Task: estimate the hybrid DFT (HSE06) result for Zr2Te in P6_3/mmc, hexagonal (remark: without LO-TO splitting).
Answer: highest-frequency Γ mode without LO–TO splitting 239 cm-1

Task: estimate the GW (G0W0 from r²SCAN) result for perovskite potassium zinc trifluoride (biaxially strained by +1.5% in the (001) plane).
Answer: calculated VBM–CBM gap 7.80 eV